Simulation summary

anti-CdI2-type dititanium oxide, under uniaxial strain of -0.5% in the [0001] direction by r²SCAN => lattice parameter along the a axis 2.961 Å, unit-cell parameter c 4.796 Å, crystallographic density D_x 5.096 g/cc, mean nearest-neighbour distance 2.142 Å, minimum first-shell distance around O 2.142 Å, distance from oxygen to the furthest atom in its first coordination sphere 2.142 Å; vs measured: unstrained Ti2O (anti-CdI2 type, P-3m1): a = 2.959 Å (298 K); unstrained Ti2O (hexagonal, P-3m1): density = 5 g/cm³ (X-ray density)
Al6 C3 N2 (No. 166), 12 GPa by r²SCAN => lattice parameter along the a axis 3.189 Å, unit-cell parameter c 39.43 Å, crystallographic density D_x 3.242 g/cc, mean nearest-neighbour distance 1.866 Å, minimum first-shell distance around Al 1.791 Å, distance from aluminum to the furthest atom in its first coordination sphere 1.962 Å; vs measured: Al6 C3 N2 (R-3m) at ambient pressure: a = 3.248 Å, density = 3.076 g/cm³ (X-ray density, X-ray diffraction)
Mn2CoSi3 (Cmmm), +3% uniaxial strain along [100] by r²SCAN => lattice parameter along the a axis 5.082 Å, lattice constant b 8.203 Å, unit-cell parameter c 3.922 Å, crystallographic density D_x 5.142 g/cc, mean nearest-neighbour distance 2.412 Å, minimum first-shell distance around Co 2.411 Å
Ge1 Rh8 (No. 139), +3% isotropic strain within the (110) plane by r²SCAN => lattice parameter along the a axis 8.026 Å, unit-cell parameter c 3.932 Å, crystallographic density D_x 11.78 g/cc, mean nearest-neighbour distance 2.628 Å, minimum first-shell distance around Ge 2.626 Å, distance from germanium to the furthest atom in its first coordination sphere 2.855 Å